First-principles data

According to PBE0-D3(BJ) on r2SCAN+rVV10 geometries, the reaction Al-O + HBr → Al-Br + H-O of one molecule with one Al-O bond in amorphous-phase Al$_{3}$O$_{3}$N (one typical 1.84 Å Al–O bond, bonded neighbours: 4 O and 1 N for the target Al, 3 Al for the outgoing O, whose back-bonds lie at 95° and 122° to the bond) (remark: the same calculation in r2SCAN+rVV10 missed its lab check on reaction energies; a learned potential made the glass; other bonds change too; the search is unsure in glasses with a metal; the attacked bond doesn't fully break) has a reaction energy (from the free gas and the empty glass, negative if favourable) of 3.01 eV.
According to r2SCAN+rVV10//rev-vdW-DF2, the reaction Al(N(CH3)2)3Cl* → Al(N(CH3)2)3* + Cl* on Al-terminated Ni2Al3(10-11) (remark: this method puts whole depositions too far uphill) has a reaction energy (each species adsorbed separately) of -0.28 eV.
According to rev-vdW-DF2//r2SCAN+rVV10, the reaction O-H* + Ni(iPr-amd)2 → O-Ni(iPr-amd)* + HiPr-amd (first ligand exchange; iPr-amd = N,N'-diisopropylacetamidinato) on hydroxylated monoclinic HfO2(-111), with 2.3 terminal OH and 2.3 bridging OH per nm² (1.31 nm² cell) (remark: not checked against measurements) has a reaction energy (from the separated reactants to the separated products) of -0.96 eV, a reaction energy (from the separated reactants to the separated products, at the best site found) of -0.94 eV, a reaction energy (from the separated reactants to the adsorbed products, before desorption) of -2.02 eV and a desorption energy of the gaseous product of 1.05 eV.
At the r2SCAN on r2SCAN+rVV10 geometries level, the reaction Ge-Se + HBr → Ge-Br + H-Se of one molecule with one Ge-Se bond in amorphous GeSe2 (at one 2.51 Å bond picked as typical, with the attacked Ge bonded to 3 Se and 1 Ge, and the leaving Se to 3 Ge at angles of 105° and 111° to the bond) (remark: the same calculation in r2SCAN+rVV10 missed its lab check on reaction energies; a learned potential made the glass) shows a reaction energy (from the free gas and the empty glass, negative if favourable) of 0.38 eV.